| formula | symmetry | system | theory | remark | result |
|---|---|---|---|---|---|
| clean Ru(0001) vs. amorphous HfO₂ with 6.7 OH/nm² | - | initial uptake of HfCl4 after the inhibitor benzaldehyde (100 Pa; a full layer wherever it stays), at 10 Pa precursor | transition-state theory on rev-vdW-DF2//r2SCAN+rVV10 (no better than guessing on published processes) | this method missed its lab check on sticking probabilities; first steps on ideal surfaces, not a film's selectivity; one patch of a glass that a learned potential made; this approach missed its lab check on selectivity; uptake on HfO2 may be too high; uptake on Ru(0001) may be too high | log10 of the uptake rate on Ru(0001) over that on HfO2 (150 °C) -6.7 |
| gaseous Fe(CO) | - | name: carbonyliron | binary-encounter-Bethe (BEB) theory on Hartree-Fock orbitals with an ωB97M-V threshold | not checked against measurements; Hartree-Fock's electronic state may differ from DFT's; a ground state's spin is unsure | peak total electron-impact ionization cross section 6.69 Å²; electron energy at the peak of the ionization cross section 76 eV |
| Si₀.₅Ge₀.₅(100)-(2×1), with one H on each dimer atom | - | etch step (*Si)2(*SiH)GeH + HF(g) → (*Si)2GeHF + *SiH2 (HF breaking the Ge-Si dimer bond), initial Ge site coordination: 1 H at 1.54 Å + 3 Si at 2.40/2.41/2.44 Å, A_cell = 1.22 nm² | RPBE//r2SCAN+rVV10 | not checked against measurements; one random arrangement of the alloy | adsorption energy before reaction (negative if bound) 0.04 eV; reaction energy (from the separated reactants to the product) -0.04 eV |
| P42/nmc tetragonal ZrO₂, Y on 6.25% of cation sites, compensating O vacancies on 1.56% of O sites | - | Zr₃₀Y₂O₆₃ SQS supercell, one configuration, matched to the polar phase's (111) plane at -3% biaxial strain, own lowest-energy orientation | DFT-r2SCAN | not checked against measurements; the tetragonal cell is distorted, and is tetragonal only on average | mean optical permittivity 4.84 |
| ruthenium metal | P6₃/mmc | decohesion at a (0001) layer of interstitial fluorine atoms, Γ_F = 3.95 nm⁻² (1 per 4 primitive 2D cells), cell charge q = 0, cleaved between atomic planes spaced by 2.13 Å | DFT-r2SCAN | not checked against measurements | change in the relaxed work of separation per F atom (its segregation energy from the crystal to the new surface, negative if it embrittles) -5.88 eV; relative change in the relaxed work of separation (from the pure crystal's) -64.8 %; relaxed work of separation (both faces together) 2.02 J/m² |
| a-InGaZnO₄ cooled at a rate of 270 × 10¹² K/s | - | Ga atom (bonded to 4 O at 1.82 to 1.91 Å), defect-free, melt-quenched sample 6 | DFT-r2SCAN | such values missed their lab check; a learned potential made the glass | quadrupole coupling C_Q of ⁷¹Ga -24.5 MHz; field-gradient asymmetry η 0.27 |
| tungstenite (tungsten disulphide) | P6₃/mmc | palladium atom occupying a tungsten lattice site (Pd(W)), growth conditions chosen to minimise the dopant's formation energy, chemical potentials of -0.85 eV (Pd) and -2.56 eV (W) referenced to the elements | r2SCAN+rVV10 with HSE06 band edges | the defect may not keep this charge in a larger cell; not checked against measurements | formation energy with Fermi level at valence band top (charge +2) 3.83 eV; formation energy with Fermi level at valence band top (charge -3) 7.34 eV; formation energy with Fermi level at valence band top (charge -4) 9.28 eV |
| amorphous indium gallium zinc oxide with an atomic ratio of In:Ga:Zn = 3:1:1 | - | O atom (bonded to 2 In and 1 Zn; 3.57 Å from the defect) at an O vacancy (charge 0; the missing O was bonded to 2 In and 1 Zn; nearest metals In at 1.3 Å, In at 2.2 Å, Zn at 2.8 Å, Ga at 3.2 Å and In at 3.5 Å) | LAK on r2SCAN geometries | such values missed their lab check; a learned potential made the glass; includes a lasting rearrangement of the glass | quadrupole coupling C_Q of ¹⁷O 3.75 MHz |